DFT results

- O out-diffusion at the Ru(10-10) surface, most weakly bound atom of a 14.4 atoms/nm² O adlayer (10 per cell), the rest remaining adsorbed, from its most stable site at a depth of 2.15–4.3 Å to its most stable subsurface site within 2.15 Å of the surface: r2SCAN+rVV10 on rescaled rev-vdW-DF2 geometries (remark: not checked against measurements) overall energy barrier without zero-point correction 1.41 eV
- (010) surface of fluorinated β-Ga2O3, 11.6 F atoms/nm², ligand transfer F* + Hhfac → hfac* + HF, which hands hfac to a top Ga atom (originally bonded to 3 F and 2 O), surface area of 1.37 nm² per cell: r2SCAN+rVV10 (remark: this method missed its lab check on barriers; a lower path may exist; a more strongly bound state lies off this path; the surface is metastable, as it has a lower form) highest overall barrier between any state and a later state, with the desorption step counted 0.94 eV
- Ni(111) with a terrace Br coverage of 1.2 nm⁻², etch step *NiBr + *Br → NiBr2(g) (the Ni is an adatom, and takes Br from the terrace), surface area of 0.83 nm² per cell: RPBE//r2SCAN+rVV10 (remark: not checked against measurements; a higher saddle may lie on the way; the open-shell product is less sure) highest overall barrier between any state and a later state, with the desorption step counted 1.93 eV
- hydroxylated monoclinic HfO2(001), with 7.6 bridging OH per nm², reaction O-H* + O-Ti(OiPr)3* → (O)2Ti(OiPr)2* + iPrOH (later ligand exchange; following O-H* + Ti(OiPr)4 → O-Ti(OiPr)3* + iPrOH; the grafted Ti is bonded to two O and one OH of the surface), in-plane supercell area of 1.06 nm²: rev-vdW-DF2//r2SCAN+rVV10 (remark: r2SCAN+rVV10 missed its lab check on barriers; the path ends above the lowest product, and the step's own rise may be far lower) overall barrier height including desorption, max(E_j − E_i) over all states i and later states j 1.54 eV
- fluorinated wurtzite ZnO(0001), with 5.6 bridging F per nm², etch step *ZnF2 + *O + HF(g) + H2O(g) → *ZnF2-F + *O-H + H2O(g), where F is shared with Zn and Zn (HF splitting its H-F bond over ZnF2 and O, with H2O as the proton's relay), surface area of 1.08 nm² per cell: ωB97M-V//r2SCAN+rVV10 (remark: not checked against measurements; a higher saddle may lie on the way; other bonds change too; the barrier may be largely the molecule's release from another site; the polar slab has an unscreened field) highest overall barrier between any state and a later state, with the desorption step counted 1.33 eV
- 2×1-reconstructed Si(001) with unrebonded SB steps, otherwise H-terminated, reaction SiH2Cl* + H* → SiH2* + HCl(g) (elimination from an adsorbed fragment; the group's Cl leaves with the other site's H) at two neighbouring atoms of a step's edge (Si-SiH2Cl and Si-H), A = 4.73 nm² per surface cell: HSE06-D3(BJ)//r2SCAN+rVV10 (remark: not checked against measurements; a lower path may exist; the path ends above the lowest product, and the step's own rise may be far lower; the path's product lies well above the lowest) energetic span δE, max(E_j − E_i) with state j after state i, desorption included 3.33 eV